Formula, Space group, Case, Theory, Remark, Density of states within about 0.2 eV of the Fermi level [states/eV per atom]
Ni₂Ge, #129, +2% isotropic strain within the (001) plane, MS0, "doubtful: the average over energy may be far from the value at the Fermi level itself, and can even change the other way", 0.284